Calculated properties

We ran LAK on r2SCAN geometries on an In atom (bonded to 5 O and 1 H; to 6 O without the defect; 2.11 Å from the defect) at an O vacancy holding one H (charge +1; as H on metal; the missing O was bonded to 3 In and 1 Ga; nearest metals Ga at 1.9 Å, In at 2.2 Å, In at 2.4 Å, In at 2.6 Å and Ga at 3.6 Å) in am-InGaZnO4 (remark: such values missed their lab check, which had only other elements; a learned potential made the glass) and found that its nuclear quadrupole interaction constant C_Q(¹¹⁵In) is 181 MHz.
When an In atom (bonded to 5 O; 2.73 Å from the defect) at interstitial H (charge +1; as a hydroxyl; nearest metals In at 2.5 Å, In at 2.6 Å, In at 2.7 Å, In at 2.7 Å and In at 2.7 Å) in am-In2O3 is calculated with DFT-r2SCAN (remark: such values missed their lab check, which had only other elements; a learned potential made the glass), the nuclear quadrupole interaction constant C_Q(¹¹⁵In) is 175 MHz and the quadrupole asymmetry parameter η is 0.88.
We ran DFT-r2SCAN on an In atom (bonded to 6 O; to 5 O without the defect; 2.56 Å from the defect) at interstitial H (charge -1; as a hydroxyl; nearest metals Zn at 2.4 Å, Zn at 2.5 Å, In at 2.6 Å, In at 2.6 Å and In at 3.1 Å) in amorphous 5:1:6 indium-gallium-zinc oxide (remark: such values missed their lab check, which had only other elements; a learned potential made the glass; it may ionize in a larger cell; metals trap two of the electrons, and in HSE06 such forms are almost never as stable as charge +1; includes a lasting rearrangement of the glass) and found that its nuclear quadrupole interaction constant C_Q(¹¹⁵In) is 104 MHz and its quadrupole asymmetry parameter η is 0.81.
We ran HSE06 on r2SCAN geometries on an In atom (bonded to 5 O; to 6 O without the defect; 2.30 Å from the defect) at an O vacancy (charge +2; the missing O was bonded to 1 In and 2 Ga; nearest metals Ga at 2.2 Å, In at 2.3 Å, Ga at 2.4 Å, Ga at 3.4 Å and Zn at 3.5 Å) in amorphous In-Ga-Zn oxide (In:Ga:Zn = 2:3:1) (remark: such values missed their lab check, which had only other elements; a learned potential made the glass) and found that its nuclear quadrupole interaction constant C_Q(¹¹⁵In) is 310 MHz.
When an In atom (bonded to 6 O; 3.64 Å from the defect) at interstitial H (charge +1; as a hydroxyl; nearest metals Ga at 2.4 Å, In at 2.6 Å, In at 2.9 Å, In at 3.1 Å and In at 3.3 Å) in amorphous In-Ga-Zn oxide (In:Ga:Zn = 10:1:1) is calculated with DFT-r2SCAN (remark: such values missed their lab check, which had only other elements; a learned potential made the glass; includes a lasting rearrangement of the glass), the nuclear quadrupole interaction constant C_Q(¹¹⁵In) is 178 MHz and the quadrupole asymmetry parameter η is 0.70.
We ran LAK on r2SCAN geometries on an In atom (bonded to 6 O at 2.04 to 2.42 Å) in amorphous InZnO_x (In/Zn = 5/1) (defect-free, melt-quenched sample 1) (remark: such values missed their lab check, which had only other elements; a learned potential made the glass) and found that its nuclear quadrupole interaction constant C_Q(¹¹⁵In) is 251 MHz.
When an In atom (bonded to 6 O at 2.09 to 2.29 Å) in amorphous 2:1:1 indium-gallium-zinc oxide (defect-free, melt-quenched sample 3) is calculated with HSE06 on r2SCAN geometries (remark: such values missed their lab check, which had only other elements; a learned potential made the glass), the nuclear quadrupole interaction constant C_Q(¹¹⁵In) is -100 MHz.
We ran LAK on r2SCAN geometries on an In atom (bonded to 5 O at 2.05 to 2.20 Å) in amorphous 1:1:2 indium-gallium-zinc oxide (defect-free, melt-quenched sample 5) (remark: such values missed their lab check, which had only other elements; a learned potential made the glass) and found that its nuclear quadrupole interaction constant C_Q(¹¹⁵In) is 384 MHz.
When an In atom (bonded to 5 O; 2.76 Å from the defect) at interstitial H (charge +1; as a hydroxyl; nearest metals In at 2.5 Å, Zn at 2.6 Å, In at 2.8 Å, In at 2.8 Å and Zn at 2.8 Å) in amorphous 3:1:1 indium-gallium-zinc oxide is calculated with HSE06 on r2SCAN geometries (remark: such values missed their lab check, which had only other elements; a learned potential made the glass; includes a lasting rearrangement of the glass; the sign means little, as η is near 1), the nuclear quadrupole interaction constant C_Q(¹¹⁵In) is -199 MHz.
We ran DFT-r2SCAN on an In atom (bonded to 5 O; to 4 O without the defect; 3.70 Å from the defect) at an O vacancy holding two H (charge 0; as two H on metals; the missing O was bonded to 4 In; nearest metals In at 2.2 Å, In at 2.2 Å, In at 2.2 Å, In at 2.3 Å and In at 3.7 Å) in amorphous In-Ga-Zn oxide (In:Ga:Zn = 4:1:1) (remark: such values missed their lab check, which had only other elements; a learned potential made the glass; includes a lasting rearrangement of the glass) and found that its nuclear quadrupole interaction constant C_Q(¹¹⁵In) is 220 MHz and its quadrupole asymmetry parameter η is 0.52.
We ran DFT-r2SCAN on an In atom (bonded to 6 O at 2.09 to 2.30 Å) in amorphous In-Ga oxide (In:Ga = 3:1) (defect-free, quenched sample 3) (remark: such values missed their lab check, which had only other elements; a learned potential made the glass) and found that its nuclear quadrupole interaction constant C_Q(¹¹⁵In) is 162 MHz and its quadrupole asymmetry parameter η is 0.47.
When an In atom (bonded to 5 O at 2.07 to 2.39 Å) in amorphous InZnO_x (In/Zn = 1/3) (defect-free, melt-quenched sample 2) is calculated with DFT-r2SCAN (remark: such values missed their lab check, which had only other elements; a learned potential made the glass), the nuclear quadrupole interaction constant C_Q(¹¹⁵In) is 302 MHz and the quadrupole asymmetry parameter η is 0.21.
We ran HSE06 on r2SCAN geometries on an In atom (bonded to 6 O at 2.10 to 2.34 Å) in amorphous 3:1:2 indium-gallium-zinc oxide (defect-free, melt-quenched sample 3) (remark: such values missed their lab check, which had only other elements; a learned potential made the glass; the sign means little, as η is near 1) and found that its nuclear quadrupole interaction constant C_Q(¹¹⁵In) is -255 MHz.
When an In atom (bonded to 6 O at 2.10 to 2.30 Å) in amorphous 5:1:3 indium-gallium-zinc oxide (defect-free, melt-quenched sample 3) is calculated with LAK on r2SCAN geometries (remark: such values missed their lab check, which had only other elements; a learned potential made the glass), the nuclear quadrupole interaction constant C_Q(¹¹⁵In) is 205 MHz.
We ran HSE06 on r2SCAN geometries on an In atom (with a share of the trapped electrons; neighbours O at 2.20, 2.21, 2.30, 2.31 and 2.33 Å; nearest metal In at 2.85 Å; 4.74 Å from the defect) at interstitial H (charge -1; as a hydroxyl; nearest metals Zn at 2.6 Å, Ga at 2.6 Å, In at 2.8 Å, Ga at 2.9 Å and Zn at 3.3 Å) in amorphous 3:2:1 indium-gallium-zinc oxide (remark: such values missed their lab check, which had only other elements; a learned potential made the glass; metals trap two of the electrons, and in HSE06 such forms are almost never as stable as charge +1; includes a lasting rearrangement of the glass) and found that its nuclear quadrupole interaction constant C_Q(¹¹⁵In) is 220 MHz and its quadrupole asymmetry parameter η is 0.56.
When an In atom (bonded to 5 O; 2.97 Å from the defect) at interstitial H (charge -1; as H on metal; nearest metals In at 1.8 Å, Ga at 2.3 Å, Ga at 2.9 Å, In at 3.0 Å and Ga at 3.2 Å) in amorphous In-Ga oxide (In:Ga = 1:1) is calculated with LAK on r2SCAN geometries (remark: such values missed their lab check, which had only other elements; a learned potential made the glass; usually not the lowest form at this charge), the nuclear quadrupole interaction constant C_Q(¹¹⁵In) is -216 MHz.
When an In atom (bonded to 5 O; 3.97 Å from the defect) at interstitial H (charge -1; as H on metal; nearest metals Zn at 1.7 Å, Zn at 1.8 Å, In at 2.2 Å, Zn at 3.3 Å and Zn at 3.3 Å) in amorphous InZnO_x (In/Zn = 1/1) is calculated with DFT-r2SCAN (remark: such values missed their lab check, which had only other elements; a learned potential made the glass; usually not the lowest form at this charge; includes a lasting rearrangement of the glass), the nuclear quadrupole interaction constant C_Q(¹¹⁵In) is -105 MHz and the quadrupole asymmetry parameter η is 0.65.
We ran LAK on r2SCAN geometries on an In atom (bonded to 4 O; 3.91 Å from the defect) at interstitial H (charge -1; as a hydroxyl; nearest metals Zn at 2.4 Å, Zn at 2.6 Å, Ga at 2.7 Å, In at 2.8 Å and In at 2.8 Å) in amorphous 4:2:3 indium-gallium-zinc oxide (remark: such values missed their lab check, which had only other elements; a learned potential made the glass; metals trap two of the electrons, and in HSE06 such forms are almost never as stable as charge +1) and found that its nuclear quadrupole interaction constant C_Q(¹¹⁵In) is -298 MHz.
We ran DFT-r2SCAN on an In atom (with a share of the trapped electrons; neighbours O at 2.11, 2.18, 2.34 and 2.39 Å; nearest metal Ga at 2.70 Å; 2.01 Å from the defect) at an O vacancy (charge 0; the missing O was bonded to 3 In and 1 Ga; nearest metals Ga at 1.8 Å, In at 2.0 Å, In at 2.4 Å, In at 2.5 Å and Ga at 3.5 Å) in amorphous In-Ga-Zn oxide (In:Ga:Zn = 2:1:2) (remark: such values missed their lab check, which had only other elements; a learned potential made the glass) and found that its nuclear quadrupole interaction constant C_Q(¹¹⁵In) is -304 MHz and its quadrupole asymmetry parameter η is 0.23.